## Ba-Tl-Pb compound BaTl$_{2}$Pb$_{4}$ (C2/m, no. 12)
r2SCAN results
shear modulus: 5 GPa
Young's modulus: 14 GPa

## Ge$_{3}$Te$_{4}$ (Cmmm, no. 65)
r2SCAN results
shear modulus: 20 GPa
Young's modulus: 52 GPa

## Ti-Nb-Mo compound Ti$_{2}$Nb$_{3}$Mo$_{4}$ (I4/mmm, no. 139)
r2SCAN results
shear modulus: 21 GPa
Young's modulus: 61 GPa

## Ba$_{5}$GeBr$_{5}$ (C2/m, no. 12)
r2SCAN results
shear modulus: 10 GPa
Young's modulus: 27 GPa

## Tb-Fe-Al compound TbFeAl (Amm2, no. 38)
r2SCAN results
shear modulus: 52 GPa
Young's modulus: 129 GPa

## Cu3VSe4 (P-43m)
r2SCAN results
shear modulus: 24 GPa
Young's modulus: 59 GPa

## V$_{2}$BC (Cmcm, no. 63)
PBEsol results
shear modulus: 196 GPa
Young's modulus: 480 GPa

## Sr$_{2}$RhO$_{4}$ (strontium rhodium oxide) (I4/mmm, no. 139)
r2SCAN results
shear modulus: 70 GPa
Young's modulus: 180 GPa

## Fe5B3 (I4/mcm)
r2SCAN results
shear modulus: 150 GPa
Young's modulus: 369 GPa

## Ho2AlS (R-3m)
r²SCAN+rVV10 results
shear modulus: 44 GPa
Young's modulus: 111 GPa

## Bi$_{2}$CuO$_{4}$ (bismuth copper oxide) (P4/ncc, no. 130)
r2SCAN results
shear modulus: 28 GPa
Young's modulus: 73 GPa

## Sr-Cu-Zn compound SrCu$_{9}$Zn$_{2}$ (I4$_{1}$/amd, no. 141)
PBEsol results
shear modulus: 43 GPa
Young's modulus: 115 GPa

## ZrSeS (P3m1)
r²SCAN+rVV10 results
shear modulus: 24 GPa
Young's modulus: 60 GPa

## Sc$_{5}$HfN$_{4}$ (scandium hafnium nitride) (C2/m, no. 12)
r2SCAN results
shear modulus: 100 GPa
Young's modulus: 246 GPa

## PbZrO$_{4}$ (lead zirconium oxide) (P2/c, no. 13)
PBEsol results
shear modulus: 56 GPa
Young's modulus: 149 GPa

## K$_{2}$Ni$_{3}$Ge$_{5}$O$_{14}$ (P-1, no. 2)
r²SCAN+U results
shear modulus: 49 GPa
Young's modulus: 125 GPa

## AlTi$_{4}$ON$_{2}$ (P6$_{3}$/mmc, no. 194)
r2SCAN results
shear modulus: 128 GPa
Young's modulus: 317 GPa

## Zn5SeS4 (I-4m2)
r²SCAN+rVV10 results
shear modulus: 34 GPa
Young's modulus: 89 GPa

## Tb$_{2}$SeS$_{2}$ (Immm, no. 71)
r2SCAN results
shear modulus: 27 GPa
Young's modulus: 71 GPa

## Lu$_{4}$Al$_{2}$O$_{9}$ (lutetium aluminum oxide) (P2$_{1}$/c, no. 14)
r2SCAN results
shear modulus: 76 GPa
Young's modulus: 195 GPa

## VFe6Ge (R3m)
r2SCAN results
shear modulus: 68 GPa
Young's modulus: 179 GPa

## antiperovskite La$_{3}$PbC
r2SCAN results
shear modulus: 43 GPa
Young's modulus: 105 GPa

## Ba$_{3}$PtO$_{4}$ (barium platinum oxide) (I4/mmm, no. 139)
r2SCAN results
shear modulus: 33 GPa
Young's modulus: 89 GPa

## CdClF (P4/nmm, no. 129)
r²SCAN+D4 results
shear modulus: 16 GPa
Young's modulus: 42 GPa

## dolomite-type MgSn(BO$_{3}$)$_{2}$
r2SCAN results
shear modulus: 91 GPa
Young's modulus: 228 GPa

## Ba4SnO6 (R-3c)
r2SCAN results
shear modulus: 39 GPa
Young's modulus: 101 GPa

## Sr-Ni-In compound SrNiIn$_{4}$ (Cmcm, no. 63)
PBEsol results
shear modulus: 32 GPa
Young's modulus: 81 GPa

## CdZn4Se5 (I-4m2)
r²SCAN+rVV10 results
shear modulus: 25 GPa
Young's modulus: 67 GPa

## alpha-Bi$_{2}$O$_{3}$ (P2$_{1}$/c, no. 14)
r2SCAN results
shear modulus: 30 GPa
Young's modulus: 77 GPa
expt.: Bi2O3 (β (tetragonal)): Young's modulus 90 GPa (490 nm film on fused quartz, (021) oriented, nanoindentation)

## Hf-Nb-Al compound Hf$_{2}$NbAl (P4/mmm, no. 123)
r2SCAN results
shear modulus: 47 GPa
Young's modulus: 124 GPa

## Sc$_{2}$MgSi$_{2}$ (scandium magnesium silicide) (P4/mbm, no. 127)
r2SCAN results
shear modulus: 71 GPa
Young's modulus: 169 GPa

## Th$_{4}$AlGe (thorium aluminum germanide) (I422, no. 97)
r²SCAN+rVV10 results
shear modulus: 35 GPa
Young's modulus: 92 GPa